| Compound | Symmetry | Functional | Remark | Result |
|---|---|---|---|---|
| hexagonal AcGe2 (10-11) surface | #191 | r2SCAN+rVV10 | - | work function 3.65 eV |
| Ru6PdPt6Cu3Au5 | Cm | r2SCAN meta-GGA | - | volume 14.8 Å3/atom |
| tetragonal Be4HgPo4Te | #82 | r2SCAN meta-GGA | - | net magnetization 0.00 Bohr magnetons per atom |
| cubic IrMnRuSi (110) surface | #216 | r2SCAN meta-GGA | on (110), nearest to Ru | energy of dissociatively adsorbed CH4 with adjacent fragments, using the r²SCAN functional 0.10 eV |